Calculated properties

[r²SCAN+rVV10] MgSbTe3 in P-3m1, no. 164, nonmagnetic calculation: formation energy per atom = -0.43 eV per atom
[DFT-HSE06] InZnMgAgTe4 in I-4, no. 82: calculated smallest direct gap = 1.73 eV
[DFT-r2SCAN] Fe5Mn2 in P-1, no. 2: formation energy per atom = 0.11 eV per atom
[DFT-r2SCAN] Na3Ni7Al6O24 in Amm2: G = 48 GPa, tensile modulus = 121 GPa
[r²SCAN+rVV10] Ga2BeTe2 in I41/amd, no. 141: average volume per atom = 26.0 Å3/atom
[DFT-r2SCAN] ReY2C2 in Pnma, no. 62: formation energy per atom = -0.55 eV per atom
[r²SCAN+rVV10] AuTaSe in P21/m, no spin: formation energy per atom = -0.47 eV per atom
[PBEsol+DMFT at 600 K] V2ScO6 in Cm, no. 8: fraction of states at the poorer edge of the gap from a single magnetic species in dynamical mean-field theory = 21 %
[DFT-r2SCAN] ScZn3N3 in P63/mcm, no. 193: density = 5.25 g/cm^3, ΔE vs. competing phases = 191 meV/atom, cohesive energy (E_coh) = 3.71 eV per atom
[DFT-r2SCAN] SrCoMoN3 in P21/c: formation energy per atom = -0.56 eV per atom
[r²SCAN+U] MnLi3O4 in Pnma, no. 62: formation energy per atom = -1.98 eV per atom
[r²SCAN+U] V6Na2O15 in P21/m, no. 11: density = 3.64 g/cm^3, ΔE vs. competing phases = 15 meV/atom, DOS at EF = 0.13 per eV per atom
[DFT-r2SCAN] (111) ordered WGe0.5Si1.5 surface in Pmma, no. 51: E_vac − EF = 5.09 eV
[DFT-r2SCAN] Ni5MgSc in R3m, no. 160: calculated band-gap energy = 0.00 eV
[r²SCAN+rVV10] NbBiSb2Te6 in C2/m, no. 12: calculated band-gap energy = 0.00 eV
[DFT-r2SCAN] CrPa2Si2 in Cmmm, no. 65: density = 9.49 g/cm^3, ΔE vs. competing phases = 193 meV/atom, cohesive energy (E_coh) = 5.33 eV per atom, DOS at EF = 1.07 per eV per atom